{"compound": "SnSiGe2", "space_group": "P3m1", "system": "at 6 GPa", "method": "DFT (PBE)", "computed electronic band gap [eV]": 0.00}
{"compound": "cubic PtZrGe", "space_group": "No. 216", "system": "external pressure of 6 GPa", "method": "PBE0", "computed electronic band gap [eV]": 2.40}
{"compound": "cubic perovskite CaCsBr3", "system": "external pressure of 3 GPa", "method": "DFT (r2SCAN)", "remark": "doubtful", "computed electronic band gap [eV]": 5.26}
{"compound": "rhombohedral Nb2LiKO6", "space_group": "No. 160", "method": "HSE06@PBE", "computed electronic band gap [eV]": 3.91}
{"compound": "hexagonal GaAs", "space_group": "No. 186", "system": "fixed GaP cell", "method": "AM05", "computed electronic band gap [eV]": 0.97, "measured": "unstrained GaAs (zincblende, F-43m): band gap 1.42 eV (298 K)"}
{"compound": "S", "space_group": "P3121", "method": "DFT (PBE)", "computed electronic band gap [eV]": 2.56, "measured": "S (Fddd): band gap 2.65 eV (direct)"}
{"compound": "tetragonal TaRbCs2O8", "space_group": "No. 121", "system": "(001) in-plane biaxial strain of +3%", "method": "PW91", "computed electronic band gap [eV]": 3.63}
{"compound": "orthorhombic CdAs2", "space_group": "No. 33", "method": "DFT (r2SCAN)", "computed electronic band gap [eV]": 1.20, "measured": "CdAs2 (I4122): band gap 1.0 eV (298 K)"}
{"compound": "rhombohedral TiSi6C7", "space_group": "No. 160", "system": "uniaxial strain ε = -0.75% along [0001]", "method": "GFN1-xTB (tight binding)", "computed electronic band gap [eV]": 0.42}
{"compound": "rhombohedral ZnMgO2", "space_group": "No. 166", "system": "uniaxial strain ε = -0.75% along [0001]", "method": "PBE+U+D3(BJ)-ATM", "computed electronic band gap [eV]": 2.83, "measured": "Mg0.5Zn0.5O (alloy): band gap 4.5 eV (film)"}
{"compound": "rhombohedral YLiTe2", "space_group": "No. 166", "method": "DFT (LDA)", "computed electronic band gap [eV]": 0.65}
{"compound": "tetragonal CaLi2Si", "space_group": "No. 123", "system": "P4/mmm ordering, 67% unlike pairs", "method": "DFT (PBEsol)", "computed electronic band gap [eV]": 0.00}
{"compound": "SrPbHf2O6", "space_group": "Pmm2", "system": "-3% biaxial strain in the (001) plane", "method": "DFT (PBE)", "computed electronic band gap [eV]": 3.69}
{"compound": "In2GaAl3N6", "space_group": "Cm", "system": "-1.5% biaxial strain in the (001) plane", "method": "HSE06@PBE", "computed electronic band gap [eV]": 2.57}
{"compound": "monoclinic AlScSi2O7", "space_group": "No. 5", "system": "(100) in-plane biaxial strain of +0.75%", "method": "DFT (PBE)", "computed electronic band gap [eV]": 4.59}
{"compound": "tetragonal Pb2Mn2Ca", "space_group": "No. 139", "system": "magnetic moments reversed on every other (100) plane", "method": "LDA (VWN)", "computed electronic band gap [eV]": 0.00}
{"compound": "t-ZrO2", "method": "GW (G₀W₀@LDA)", "computed electronic band gap [eV]": 5.69, "measured": "band gap 5.8 eV (tetragonal)"}
{"compound": "LiCuSn", "space_group": "P63/mmc", "method": "PBE+SOC", "computed electronic band gap [eV]": 0.00}
{"compound": "Ni2CdCl6", "system": "two-dimensional crystal", "method": "DFT (PBEsol)", "computed electronic band gap [eV]": 1.16}
{"compound": "Cr2O3", "space_group": "R-3c", "method": "DFT (PBEsol)", "computed electronic band gap [eV]": 1.38, "measured": "band gap 3.35 eV"}
{"compound": "trigonal Ga2ZnNi", "space_group": "No. 164", "system": "external pressure of 6 GPa", "method": "DFT (PBEsol)", "computed electronic band gap [eV]": 0.00}
{"compound": "tetragonal GeSi5", "space_group": "No. 119", "system": "external pressure of 1 GPa", "method": "TPSS", "computed electronic band gap [eV]": 0.59}
{"compound": "Cd4SeSTe2", "space_group": "Pm", "system": "-1.2% biaxial strain in the (001) plane", "method": "hybrid DFT (HSE06)", "computed electronic band gap [eV]": 0.69}
{"compound": "rock-salt CaSe", "system": "uniaxial strain ε = -1.2% along [111]", "method": "GW (G₀W₀@PBE)", "computed electronic band gap [eV]": 3.52, "measured": "unstrained CaSe (NaCl type, Fm-3m): band gap 3.85 eV (single crystal, 2 K, indirect, X conduction band to Γ valence band)"}